Computed values

We ran PBEsol on r2SCAN geometries on vacancy-mediated Mo diffusion in Ni₂Al₃ [P-3m1] (occupying the Ni lattice site, associated with a missing Ni atom) (remark: not checked against measurements) and found that its solute–vacancy binding energy (positive = attractive) is 0.91 eV.